Calculations on monoclinic AsTe2 (#12) with GGA-PBEsol yield a formation energy of 0.0 eV/atom. Calculations on SbI3 (C2/m) with r2SCAN+rVV10 yield a bulk elastic modulus of 13 GPa. With HISS, we obtain for orthorhombic Ta3W3Mo2 (#71) (ε_[001] = -2.4%, uniaxial) an atomic volume of 16 Å3/atom. With rev-vdW-DF2, we obtain for trigonal TaMoSSe3 (#156) a density of 7.435 g/cm³, an avg. NN distance r_NN of 2.538 Å, a unit cell dimension a of 3.361 Å, a lattice constant c of 12.46 Å and a ⟨d⟩ from the Mo site to its 6 NNs of 2.565 Å. With r²SCAN, we obtain for triclinic ordered MgSi0.5Ge0.5O3 (#1) (ε_[001] = -1.5%, uniaxial) an E_strain of 0.787 meV/atom and a σ (uniaxial, tension positive) of -1.790 GPa. With SOGGA11, we obtain for rhombohedral niobium gallium carbide (#160) a density of electronic states g(E) within roughly 0.2 eV on either side of the Fermi level of 0.406 states/eV per atom and a Fermi-surface average of v_F of 4.600 10⁵ m/s. With TASK, we obtain for CsNbN2 (Fd-3m) a computed band gap of 2.3 eV. Calculations on monoclinic SrN6 (#11) (ε_[100] = +1.5%, uniaxial) with HSE yield a computed minimum direct band gap of 5.200 eV and a median photon energy hν for optical transitions of 7.124 eV. Calculations on monoclinic NbWMo (#12) (at 4 GPa) with r²SCAN yield a maximum first-shell bond length around molybdenum of 2.772 Å and a change in cell volume of -1.508 %. Calculations on trigonal Ti3Cr3CN5 (#156) with GGA-PBEsol yield a density of electronic states g(E) within roughly 0.4 eV on either side of the Fermi level of 0.631 states/eV per atom, a DOS spin polarization near E_F of 32.36 % and a largest local magnetic moment (spin contribution) of 2.229 Bohr magnetons. Calculations on hexagonal trifluorophosphine (#173) (at 1 GPa) with DFT-LDA (remark: doubtful) yield an effective mass of electrons of 2.01 m₀. With r²SCAN, we obtain for cubic Y2BiS (#227) a formation energy of -1.6 eV/atom. Calculations on Sc2Pd3Ag (P4mm) (-1% biaxial strain in the (001) plane) with r²SCAN yield a unit cell dimension a of 3.382 Å, a lattice constant c of 8.997 Å, a density of 8.342 g/cm³, an avg. NN distance r_NN of 2.773 Å, a minimum distance from Pd to its nearest neighbors of 2.718 Å and a maximum first-shell bond length around palladium of 3.382 Å. With PET-OMAD-S (machine-learned potential), we obtain for Mg2Cd3S3Te2 (R3m) an arithmetic mean of the Voigt and Reuss shear moduli of 15.08 GPa, a modulus of elasticity (Hill average) of 40.93 GPa, an elastic constant C11 of 72.98 GPa, an elastic constant C12 of 37.98 GPa, an elastic constant C13 of 32.02 GPa and an elastic constant C33 of 80.27 GPa. With DFT-LDA, we obtain for O1-nickel(IV) oxide (strained +3.38% in shear between [11-20] and [1-100]) a computed minimum direct band gap of 1.103 eV. Calculations on AgGaSTe (Ima2) (at 4.5 GPa) with r²SCAN (remark: doubtful: two programs disagree under PBEsol) yield an atomic volume of 22 Å3/atom. With r2SCAN+rVV10, we obtain for orthorhombic RhC4N2H4Br2 (#65) a magnetic moment of 0.1 μ_B/atom. Calculations on LiHfRh4Zn2 (P4/mmm) with PET-MAD-S 1.6 (machine-learned potential) yield an arithmetic mean of the Voigt and Reuss shear moduli of 84.54 GPa, a modulus of elasticity (Hill average) of 217.2 GPa, an elastic constant C11 of 286.9 GPa, an elastic constant C12 of 89.25 GPa, an elastic constant C13 of 122.3 GPa and an elastic constant C33 of 269.6 GPa. With HSE, we obtain for rhombohedral CuSnBi (#166) (at 3 GPa) a computed band gap of 0.0 eV. Calculations on CrB-type LaGa with GGA-PBEsol yield a computed band gap of 0.0 eV. Calculations on triclinic C4Br4S3 (#2) with rVV10 (remark: without LO-TO splitting) yield a highest phonon wavenumber at q = 0 (without LO–TO splitting) of 1360 cm-1. Calculations on monoclinic TiV6Mn2 (#12) with r2SCAN+rVV10 yield an atomic volume of 13 Å3/atom. Calculations on trigonal ordered Mg0.5Hg0.25Zn0.25S (#156) with MACE-MPA-0 (machine-learned potential) yield a bulk elastic modulus of 56 GPa. Calculations on tetragonal Y3Si2C2 (#139) (using the U3Si2C2 cell parameters) with r²SCAN yield a minimum optical phonon frequency ω_min at the Γ point (imaginary modes negative) of 96.76 cm-1. With GGA-PBEsol, we obtain for Ga4N2PAs (P3m1) a density of electronic states g(E) within roughly 0.2 eV on either side of the Fermi level of 0.099 states/eV per atom. With WC, we obtain for monoclinic ordered MoZr0.5Ti0.5Si2 (#6) (remark: doubtful: it includes the strain energy of another functional's geometry) a formation energy of -0.5 eV/atom. With rVV10, we obtain for monoclinic CH7N7O4 (#7) (biaxially strained by -2% in the (001) plane) (remark: doubtful) an effective mass of electrons of 5.31 m₀. With HSE, we obtain for rhombohedral Na3Ag3As2 (#166) (ε_[1-100] = +2.4%, uniaxial) a computed band gap of 0.9 eV. With PET-MAD-S 1.6 (machine-learned potential), we obtain for Sc2Cu2Al (P4/mbm) a minimum optical phonon frequency ω_min at the Γ point (imaginary modes negative) of 67.88 cm-1. With rVV10, we obtain for P4S9 (P21/c) (-2% uniaxial strain along [100]) an E_strain of 0.483 meV/atom and a σ (uniaxial, tension positive) of -0.322 GPa. Calculations on tetragonal Ti4Ru5Al (#123) (ε_[100] = -2.4%, uniaxial) with r²SCAN yield a lattice constant c of 15.30 Å, a density of 8.561 g/cm³, an avg. NN distance r_NN of 2.611 Å, a minimum distance from Ru to its nearest neighbors of 2.588 Å, a maximum first-shell bond length around ruthenium of 2.682 Å and an average lateral strain of 0.519 %. Calculations on tetragonal UFeGa5 (#139) with GGA-PBEsol yield an atomic volume of 17 Å3/atom.